Calculated properties

[r2SCAN meta-GGA] LaPt₄Ni (P3̄1m), neutral Pt vacancy (8-fold site), 36-atom cell, μi = μi(pure element): defect formation enthalpy ΔHf = 2.25 eV
[rev-vdW-DF2] Zr₂WMoC₄ (P2/m), neutral Mo vacancy, 32-atom cell, μi = μi(pure element) (remark: doubtful: it includes the strain energy of another functional's geometry): defect formation enthalpy ΔHf = 4.51 eV
[DFT-LDA] YPtZnAl₂ (I4mm), neutral interstitial H atom, 25-atom cell, μi = μi(pure element) (remark: doubtful: it includes the strain energy of another functional's geometry): defect formation enthalpy ΔHf = -0.13 eV
[GGA-PBEsol] MgIn₉Ga₂ (P4/mmm), neutral interstitial Ar atom, 24-atom cell, μi = μi(pure element): defect formation enthalpy ΔHf = 1.52 eV
[mBEEF] Ba₂SrAu₆ (P3̄1m), neutral interstitial O atom, 27-atom cell, μi = μi(pure element) (remark: doubtful: it includes the strain energy of another functional's geometry): defect formation enthalpy ΔHf = -2.11 eV
[r2SCAN meta-GGA] Sc₂Cu₃Al (P6₃/mmc), neutral Al vacancy, 36-atom cell, μi = μi(pure element): defect formation enthalpy ΔHf = 2.84 eV
[MACE-MPA-0+D3(BJ) (machine-learned potential)] Y2ScInN4 (C2/m), neutral Y vacancy (site 2 of 2), 32-atom cell, from the pure elements: defect formation enthalpy ΔHf = 7.20 eV
[PET-OMat-S (machine-learned potential)] NaSrRu2O6 (Pmc21), neutral Na vacancy, 40-atom cell, from the pure elements: defect formation enthalpy ΔHf = 2.75 eV
[HSE06 hybrid DFT] Ca3N (P63/mcm), neutral H interstitial, 24-atom cell, Ca-rich (remark: doubtful: it includes the strain energy of another functional's geometry): defect formation enthalpy ΔHf = -0.64 eV
[PET-OMat-S (machine-learned potential)] Mo₃Ru (Pm3̄n), neutral Ru vacancy, 32-atom host supercell, Ru-rich regime: defect formation enthalpy ΔHf = 2.65 eV
[SevenNet-0 (machine-learned potential)] PuReB₂ (Pnma), neutral Re vacancy, 32-atom cell, μi = μi(pure element): defect formation enthalpy ΔHf = 1.61 eV
[r²SCAN+rVV10] Sr₃CaFe₄O₁₂ (Amm2), neutral Sr vacancy (site 1 of 3), 40-atom cell, μi = μi(pure element) (remark: doubtful: it includes the strain energy of another functional's geometry): defect formation enthalpy ΔHf = 9.19 eV
[SevenNet-l3i5 (machine-learned potential)] Ni7Ge4 (P-6m2), neutral Ni-on-Ge antisite (10-fold site), 33-atom cell, Ni-rich: defect formation enthalpy ΔHf = -0.58 eV
[optPBE-vdW] IrBiO₄ (P1̄), neutral Bi vacancy, 36-atom cell, μi = μi(pure element) (remark: doubtful: it includes the strain energy of another functional's geometry): defect formation enthalpy ΔHf = 4.49 eV
[GGA-PBEsol] Y6RuIn2 (P-62m), neutral In-on-Y antisite (13-fold site), 54-atom cell, from the pure elements: defect formation enthalpy ΔHf = -0.11 eV
[AM05] CaAuCuGe₂ (I4̄m2), neutral Au vacancy, 25-atom cell, μi = μi(pure element) (remark: doubtful: it includes the strain energy of another functional's geometry): defect formation enthalpy ΔHf = 0.89 eV
[MACE-MPA-0 (machine-learned potential)] NaTi₂Cl₆ (P3̄1m), neutral interstitial O atom, 27-atom cell, μi = μi(pure element): defect formation enthalpy ΔHf = -3.45 eV
[SCAN] SrAg₅ (F4̄3m), neutral interstitial O atom, 24-atom host supercell, Ag-rich regime (remark: doubtful: it includes the strain energy of another functional's geometry): defect formation enthalpy ΔHf = -2.07 eV
[GGA-PBEsol] YMnVSi₂ (I4̄m2), neutral vanadium vacancy, 25-atom cell, μi = μi(pure element) (remark: doubtful): defect formation enthalpy ΔHf = 1.47 eV
[r2SCAN meta-GGA] Hf₄ZnN₂ (P2₁/m), neutral Hf-on-Zn antisite defect, 28-atom cell, μi = μi(pure element): defect formation enthalpy ΔHf = 3.16 eV
[HSE06 hybrid DFT] Zr₆MnS₂ (P31m), neutral interstitial Ar atom, 27-atom cell, μi = μi(pure element) (remark: doubtful: it includes the strain energy of another functional's geometry): defect formation enthalpy ΔHf = 7.87 eV
[DFT-LDA] Ti₆VMoC₄ (R3m), neutral interstitial vanadium, 24-atom cell, μi = μi(pure element) (remark: doubtful: it includes the strain energy of another functional's geometry): defect formation enthalpy ΔHf = 3.05 eV
[r2SCAN meta-GGA] PbSn₂Te₃ (Immm), neutral Te vacancy (site 1 of 2), 30-atom cell, μi = μi(pure element) (remark: doubtful): defect formation enthalpy ΔHf = 2.17 eV
[SevenNet-l3i5 (machine-learned potential)] Sc₅Pd₄Si₆ (C2/m), neutral interstitial O atom, 30-atom cell, μi = μi(pure element): defect formation enthalpy ΔHf = -3.02 eV